Computed values

Within PET-OMat-S (machine-learned potential), Mn3Pt2 (P4/mmm, tetragonal) (remark: not the ground state; without LO-TO splitting) is found to have a highest phonon wavenumber at q = 0 (without LO–TO splitting) of 255 cm-1.

Within HSE06, In4AlAs4Sb (R3m) (+0.75% shear strain between [1-100] and [11-20]) is found to have a theoretical band gap E_g of 0.5 eV.